With r²SCAN-D4//ωB97X-D3(BJ), we obtain for F-atom loss on electron ionization of gaseous RuF2(CO)2 (products: RuF(CO)2⁺ + F + 2 e⁻) (remark: not checked against measurements; a ground state's spin is unsure) a thermochemical threshold energy at 0 K of 12.75 eV.
Calculations on the gas-phase dissociative electron attachment e⁻ + MoCpCl(CO)3 → MoCp(CO)3 + Cl⁻ with B2GP-PLYP-D3(BJ)//ωB97X-D3(BJ) (remark: not checked against measurements) yield a thermochemical threshold energy at 0 K of -0.38 eV.